{"compound": "gaseous CH2FCH2", "system": "name: 2-fluoroethyl radical", "method": "G0W0@ωB97X-D3(BJ)//ωB97X-D3(BJ)", "remark": "not checked against measurements", "electron binding energy of occupied level 1, numbered downward from the highest with degenerate levels taken together [eV]": 9.3, "electron binding energy of occupied level 2, numbered downward from the highest with degenerate levels taken together [eV]": 13.2, "electron binding energy of occupied level 3, numbered downward from the highest with degenerate levels taken together [eV]": 13.4, "electron binding energy of occupied level 4, numbered downward from the highest with degenerate levels taken together [eV]": 15.0, "electron binding energy of occupied level 5, numbered downward from the highest with degenerate levels taken together [eV]": 16.3, "electron binding energy of occupied level 6, numbered downward from the highest with degenerate levels taken together [eV]": 16.4}
{"compound": "gaseous SiHI", "system": "name: iodosilylene", "method": "G0W0@ωB97X-D3(BJ)//ωB97X-D3(BJ)", "electron binding energy of occupied level 1, numbered downward from the highest with degenerate levels taken together [eV]": 9.1, "electron binding energy of occupied level 2, numbered downward from the highest with degenerate levels taken together [eV]": 10.4, "electron binding energy of occupied level 3, numbered downward from the highest with degenerate levels taken together [eV]": 12.1, "electron binding energy of occupied level 4, numbered downward from the highest with degenerate levels taken together [eV]": 16.5}
{"compound": "gaseous GaMe2(CH2tBu)", "system": "name: dimethyl(neopentyl)gallium", "method": "G0W0@ωB97X-D3(BJ)//ωB97X-D3(BJ)", "electron binding energy of occupied level 1, numbered downward from the highest with degenerate levels taken together [eV]": 9.2}
{"compound": "gaseous Pt(CO)3(NH3)", "system": "name: amminetricarbonylplatinum", "method": "G0W0@ωB97X-D3(BJ)//ωB97X-D3(BJ)", "remark": "not checked against measurements", "electron binding energy of occupied level 1, numbered downward from the highest with degenerate levels taken together [eV]": 8.4, "electron binding energy of occupied level 2, numbered downward from the highest with degenerate levels taken together [eV]": 10.1, "electron binding energy of occupied level 3, numbered downward from the highest with degenerate levels taken together [eV]": 12.7, "electron binding energy of occupied level 4, numbered downward from the highest with degenerate levels taken together [eV]": 15.5, "electron binding energy of occupied level 5, numbered downward from the highest with degenerate levels taken together [eV]": 15.8, "electron binding energy of occupied level 6, numbered downward from the highest with degenerate levels taken together [eV]": 16.5}
{"compound": "gaseous Rh(thd)", "system": "name: (2,2,6,6-tetramethyl-3,5-heptanedionato)rhodium", "method": "G0W0@ωB97X-D3(BJ)//ωB97X-D3(BJ)", "remark": "not checked against measurements; a ground state's spin is unsure; spin-contaminated", "electron binding energy of occupied level 1, numbered downward from the highest with degenerate levels taken together [eV]": 7.2, "electron binding energy of occupied level 2, numbered downward from the highest with degenerate levels taken together [eV]": 7.5, "electron binding energy of occupied level 3, numbered downward from the highest with degenerate levels taken together [eV]": 8.1, "electron binding energy of occupied level 4, numbered downward from the highest with degenerate levels taken together [eV]": 8.7, "electron binding energy of occupied level 5, numbered downward from the highest with degenerate levels taken together [eV]": 10.1, "electron binding energy of occupied level 6, numbered downward from the highest with degenerate levels taken together [eV]": 10.7}
{"compound": "gaseous ReCl4", "system": "name: rhenium tetrachloride", "method": "G0W0@ωB97X-D3(BJ)//ωB97X-D3(BJ)", "remark": "not checked against measurements", "electron binding energy of occupied level 1, numbered downward from the highest with degenerate levels taken together [eV]": 8.8, "electron binding energy of occupied level 2, numbered downward from the highest with degenerate levels taken together [eV]": 9.5, "electron binding energy of occupied level 3, numbered downward from the highest with degenerate levels taken together [eV]": 9.7, "electron binding energy of occupied level 4, numbered downward from the highest with degenerate levels taken together [eV]": 11.7, "electron binding energy of occupied level 5, numbered downward from the highest with degenerate levels taken together [eV]": 12.0, "electron binding energy of occupied level 6, numbered downward from the highest with degenerate levels taken together [eV]": 12.3}
{"compound": "gaseous BCl2(O2CH)", "system": "name: dichloro(formato)borane", "method": "G0W0@ωB97X-D3(BJ)//ωB97X-D3(BJ)", "electron binding energy of occupied level 1, numbered downward from the highest with degenerate levels taken together [eV]": 11.9, "electron binding energy of occupied level 2, numbered downward from the highest with degenerate levels taken together [eV]": 12.1, "electron binding energy of occupied level 3, numbered downward from the highest with degenerate levels taken together [eV]": 12.5, "electron binding energy of occupied level 4, numbered downward from the highest with degenerate levels taken together [eV]": 12.8, "electron binding energy of occupied level 5, numbered downward from the highest with degenerate levels taken together [eV]": 13.1, "electron binding energy of occupied level 6, numbered downward from the highest with degenerate levels taken together [eV]": 13.8}
{"compound": "gaseous tBuI", "system": "name: tert-butyl iodide", "method": "G0W0@ωB97X-D3(BJ)//ωB97X-D3(BJ)", "electron binding energy of occupied level 1, numbered downward from the highest with degenerate levels taken together [eV]": 9.3, "electron binding energy of occupied level 2, numbered downward from the highest with degenerate levels taken together [eV]": 10.9, "electron binding energy of occupied level 3, numbered downward from the highest with degenerate levels taken together [eV]": 12.5, "electron binding energy of occupied level 4, numbered downward from the highest with degenerate levels taken together [eV]": 13.6, "electron binding energy of occupied level 5, numbered downward from the highest with degenerate levels taken together [eV]": 14.2, "electron binding energy of occupied level 6, numbered downward from the highest with degenerate levels taken together [eV]": 15.6}
{"compound": "gaseous RuH(hfac)(CO)2", "system": "name: dicarbonyl(hexafluoroacetylacetonato)hydridoruthenium", "method": "G0W0@ωB97X-D3(BJ)//ωB97X-D3(BJ)", "remark": "not checked against measurements", "electron binding energy of occupied level 1, numbered downward from the highest with degenerate levels taken together [eV]": 9.5, "electron binding energy of occupied level 2, numbered downward from the highest with degenerate levels taken together [eV]": 9.9, "electron binding energy of occupied level 3, numbered downward from the highest with degenerate levels taken together [eV]": 10.5, "electron binding energy of occupied level 4, numbered downward from the highest with degenerate levels taken together [eV]": 11.5, "electron binding energy of occupied level 5, numbered downward from the highest with degenerate levels taken together [eV]": 12.5, "electron binding energy of occupied level 6, numbered downward from the highest with degenerate levels taken together [eV]": 12.8}
{"compound": "gaseous SiOI", "system": "name: iodooxosilicon", "method": "G0W0@ωB97X-D3(BJ)//ωB97X-D3(BJ)", "remark": "not checked against measurements", "electron binding energy of occupied level 1, numbered downward from the highest with degenerate levels taken together [eV]": 9.7, "electron binding energy of occupied level 2, numbered downward from the highest with degenerate levels taken together [eV]": 10.8, "electron binding energy of occupied level 3, numbered downward from the highest with degenerate levels taken together [eV]": 10.9, "electron binding energy of occupied level 4, numbered downward from the highest with degenerate levels taken together [eV]": 11.9, "electron binding energy of occupied level 5, numbered downward from the highest with degenerate levels taken together [eV]": 12.2, "electron binding energy of occupied level 6, numbered downward from the highest with degenerate levels taken together [eV]": 12.5}
{"compound": "gaseous ClO", "system": "name: chlorine monoxide", "method": "G0W0@ωB97X-D3(BJ)//ωB97X-D3(BJ)", "remark": "not checked against measurements", "electron binding energy of occupied level 1, numbered downward from the highest with degenerate levels taken together [eV]": 11.0, "electron binding energy of occupied level 2, numbered downward from the highest with degenerate levels taken together [eV]": 11.5, "electron binding energy of occupied level 3, numbered downward from the highest with degenerate levels taken together [eV]": 12.4, "electron binding energy of occupied level 4, numbered downward from the highest with degenerate levels taken together [eV]": 14.6, "electron binding energy of occupied level 5, numbered downward from the highest with degenerate levels taken together [eV]": 15.6, "electron binding energy of occupied level 6, numbered downward from the highest with degenerate levels taken together [eV]": 15.9}
{"compound": "gaseous Hf(NEt2)2", "system": "name: bis(diethylamido)hafnium", "method": "G0W0@ωB97X-D3(BJ)//ωB97X-D3(BJ)", "remark": "not checked against measurements", "electron binding energy of occupied level 1, numbered downward from the highest with degenerate levels taken together [eV]": 5.9, "electron binding energy of occupied level 2, numbered downward from the highest with degenerate levels taken together [eV]": 8.2, "electron binding energy of occupied level 3, numbered downward from the highest with degenerate levels taken together [eV]": 8.5, "electron binding energy of occupied level 4, numbered downward from the highest with degenerate levels taken together [eV]": 10.6, "electron binding energy of occupied level 5, numbered downward from the highest with degenerate levels taken together [eV]": 11.1, "electron binding energy of occupied level 6, numbered downward from the highest with degenerate levels taken together [eV]": 12.2}
{"compound": "gaseous ReBr2", "system": "name: rhenium dibromide", "method": "G0W0@ωB97X-D3(BJ)//ωB97X-D3(BJ)", "remark": "not checked against measurements", "electron binding energy of occupied level 1, numbered downward from the highest with degenerate levels taken together [eV]": 9.1, "electron binding energy of occupied level 2, numbered downward from the highest with degenerate levels taken together [eV]": 10.7, "electron binding energy of occupied level 3, numbered downward from the highest with degenerate levels taken together [eV]": 10.8, "electron binding energy of occupied level 4, numbered downward from the highest with degenerate levels taken together [eV]": 11.1, "electron binding energy of occupied level 5, numbered downward from the highest with degenerate levels taken together [eV]": 11.4, "electron binding energy of occupied level 6, numbered downward from the highest with degenerate levels taken together [eV]": 11.5}
{"compound": "gaseous Zr(OiPr)2", "system": "name: diisopropoxozirconium", "method": "G0W0@ωB97X-D3(BJ)//ωB97X-D3(BJ)", "remark": "not checked against measurements; a ground state's spin is unsure; spin-contaminated", "electron binding energy of occupied level 1, numbered downward from the highest with degenerate levels taken together [eV]": 5.8, "electron binding energy of occupied level 2, numbered downward from the highest with degenerate levels taken together [eV]": 10.6, "electron binding energy of occupied level 3, numbered downward from the highest with degenerate levels taken together [eV]": 10.8, "electron binding energy of occupied level 4, numbered downward from the highest with degenerate levels taken together [eV]": 12.9, "electron binding energy of occupied level 5, numbered downward from the highest with degenerate levels taken together [eV]": 13.2, "electron binding energy of occupied level 6, numbered downward from the highest with degenerate levels taken together [eV]": 13.7}
{"compound": "gaseous TaCl4Br", "system": "name: bromotetrachlorotantalum", "method": "G0W0@ωB97X-D3(BJ)//ωB97X-D3(BJ)", "remark": "not checked against measurements", "electron binding energy of occupied level 1, numbered downward from the highest with degenerate levels taken together [eV]": 10.9, "electron binding energy of occupied level 2, numbered downward from the highest with degenerate levels taken together [eV]": 11.4, "electron binding energy of occupied level 3, numbered downward from the highest with degenerate levels taken together [eV]": 11.5, "electron binding energy of occupied level 4, numbered downward from the highest with degenerate levels taken together [eV]": 11.7, "electron binding energy of occupied level 5, numbered downward from the highest with degenerate levels taken together [eV]": 12.0, "electron binding energy of occupied level 6, numbered downward from the highest with degenerate levels taken together [eV]": 13.0}
{"compound": "gaseous Si(tBu)F2", "system": "name: (tert-butyl)difluorosilicon", "method": "G0W0@ωB97X-D3(BJ)//ωB97X-D3(BJ)", "remark": "not checked against measurements", "electron binding energy of occupied level 1, numbered downward from the highest with degenerate levels taken together [eV]": 8.7, "electron binding energy of occupied level 2, numbered downward from the highest with degenerate levels taken together [eV]": 11.1, "electron binding energy of occupied level 3, numbered downward from the highest with degenerate levels taken together [eV]": 11.8, "electron binding energy of occupied level 4, numbered downward from the highest with degenerate levels taken together [eV]": 12.4, "electron binding energy of occupied level 5, numbered downward from the highest with degenerate levels taken together [eV]": 13.6, "electron binding energy of occupied level 6, numbered downward from the highest with degenerate levels taken together [eV]": 14.1}
{"compound": "gaseous WCp(CO)2", "system": "name: dicarbonyl(cyclopentadienyl)tungsten", "method": "G0W0@ωB97X-D3(BJ)//ωB97X-D3(BJ)", "remark": "not checked against measurements; a ground state's spin is unsure", "electron binding energy of occupied level 1, numbered downward from the highest with degenerate levels taken together [eV]": 7.2, "electron binding energy of occupied level 2, numbered downward from the highest with degenerate levels taken together [eV]": 7.3, "electron binding energy of occupied level 3, numbered downward from the highest with degenerate levels taken together [eV]": 7.9, "electron binding energy of occupied level 4, numbered downward from the highest with degenerate levels taken together [eV]": 8.1, "electron binding energy of occupied level 5, numbered downward from the highest with degenerate levels taken together [eV]": 8.1, "electron binding energy of occupied level 6, numbered downward from the highest with degenerate levels taken together [eV]": 9.9}
{"compound": "gaseous W(CO)5(OH2)", "system": "name: aquapentacarbonyltungsten", "method": "G0W0@ωB97X-D3(BJ)//ωB97X-D3(BJ)", "remark": "not checked against measurements", "electron binding energy of occupied level 1, numbered downward from the highest with degenerate levels taken together [eV]": 7.5, "electron binding energy of occupied level 2, numbered downward from the highest with degenerate levels taken together [eV]": 7.9, "electron binding energy of occupied level 3, numbered downward from the highest with degenerate levels taken together [eV]": 13.6, "electron binding energy of occupied level 4, numbered downward from the highest with degenerate levels taken together [eV]": 13.8, "electron binding energy of occupied level 5, numbered downward from the highest with degenerate levels taken together [eV]": 14.6, "electron binding energy of occupied level 6, numbered downward from the highest with degenerate levels taken together [eV]": 15.4}
{"compound": "gaseous GaF2Cl", "system": "name: chlorodifluorogallium", "method": "G0W0@ωB97X-D3(BJ)//ωB97X-D3(BJ)", "electron binding energy of occupied level 1, numbered downward from the highest with degenerate levels taken together [eV]": 13.0}
{"compound": "gaseous HfI4", "system": "name: hafnium tetraiodide", "method": "G0W0@ωB97X-D3(BJ)//ωB97X-D3(BJ)", "remark": "not checked against measurements", "electron binding energy of occupied level 1, numbered downward from the highest with degenerate levels taken together [eV]": 9.8, "electron binding energy of occupied level 2, numbered downward from the highest with degenerate levels taken together [eV]": 10.7, "electron binding energy of occupied level 3, numbered downward from the highest with degenerate levels taken together [eV]": 11.0, "electron binding energy of occupied level 4, numbered downward from the highest with degenerate levels taken together [eV]": 11.2, "electron binding energy of occupied level 5, numbered downward from the highest with degenerate levels taken together [eV]": 12.5, "electron binding energy of occupied level 6, numbered downward from the highest with degenerate levels taken together [eV]": 21.0}
{"compound": "gaseous SnH2Me2", "system": "name: dihydridodimethyltin", "method": "G0W0@ωB97X-D3(BJ)//ωB97X-D3(BJ)", "electron binding energy of occupied level 1, numbered downward from the highest with degenerate levels taken together [eV]": 10.4}
{"compound": "gaseous Nb(OMe)3", "system": "name: trimethoxoniobium", "method": "G0W0@ωB97X-D3(BJ)//ωB97X-D3(BJ)", "remark": "not checked against measurements", "electron binding energy of occupied level 1, numbered downward from the highest with degenerate levels taken together [eV]": 5.7, "electron binding energy of occupied level 2, numbered downward from the highest with degenerate levels taken together [eV]": 10.6, "electron binding energy of occupied level 3, numbered downward from the highest with degenerate levels taken together [eV]": 11.3, "electron binding energy of occupied level 4, numbered downward from the highest with degenerate levels taken together [eV]": 15.3, "electron binding energy of occupied level 5, numbered downward from the highest with degenerate levels taken together [eV]": 15.5, "electron binding energy of occupied level 6, numbered downward from the highest with degenerate levels taken together [eV]": 15.9}
{"compound": "gaseous ScCl", "system": "name: scandium monochloride", "method": "G0W0@ωB97X-D3(BJ)//ωB97X-D3(BJ)", "remark": "not checked against measurements; a ground state's spin is unsure; spin-contaminated", "electron binding energy of occupied level 1, numbered downward from the highest with degenerate levels taken together [eV]": 6.6, "electron binding energy of occupied level 2, numbered downward from the highest with degenerate levels taken together [eV]": 11.3, "electron binding energy of occupied level 3, numbered downward from the highest with degenerate levels taken together [eV]": 12.1, "electron binding energy of occupied level 4, numbered downward from the highest with degenerate levels taken together [eV]": 23.6, "electron binding energy of occupied level 5, numbered downward from the highest with degenerate levels taken together [eV]": 39.2}
{"compound": "gaseous AlMe2(acac)", "system": "name: (acetylacetonato)dimethylaluminium", "method": "G0W0@ωB97X-D3(BJ)//ωB97X-D3(BJ)", "electron binding energy of occupied level 1, numbered downward from the highest with degenerate levels taken together [eV]": 9.0}
{"compound": "gaseous InCl2(NSi2H6)", "system": "name: dichloro(disilylamido)indium", "method": "G0W0@ωB97X-D3(BJ)//ωB97X-D3(BJ)", "electron binding energy of occupied level 1, numbered downward from the highest with degenerate levels taken together [eV]": 10.3}
{"compound": "gaseous ZnMe(NMe2)", "system": "name: (dimethylamido)(methyl)zinc", "method": "G0W0@ωB97X-D3(BJ)//ωB97X-D3(BJ)", "electron binding energy of occupied level 1, numbered downward from the highest with degenerate levels taken together [eV]": 7.8}
{"compound": "gaseous Zn(NCO)2", "system": "name: bis(isocyanato)zinc", "method": "G0W0@ωB97X-D3(BJ)//ωB97X-D3(BJ)", "electron binding energy of occupied level 1, numbered downward from the highest with degenerate levels taken together [eV]": 11.1}
{"compound": "gaseous Sn(nBu)Cl3", "system": "name: butyltrichlorotin", "method": "G0W0@ωB97X-D3(BJ)//ωB97X-D3(BJ)", "electron binding energy of occupied level 1, numbered downward from the highest with degenerate levels taken together [eV]": 10.9}